hydroxyl-covered monoclinic HfO₂(-111) with OH densities of 2.3 nm⁻² (terminal) and 2.3 nm⁻² (bridging), surface Hf atom (bonded to 6 O, and to Cl of the adsorbate; 1.5 Å below the adsorbate-free surface's top heavy atom) beside intact adsorbed SiH3Cl, 0.76 nm⁻² coverage by r2SCAN+rVV10 (remark: partly dissociated, with a bond stretched by over 18%; at best metastable, as a reacted form is lower) → shortest bond length Hf-O 1.99 Å, longest bond length Hf-O 2.40 Å, bond length Hf-Cl (to the adsorbate) 2.55 Å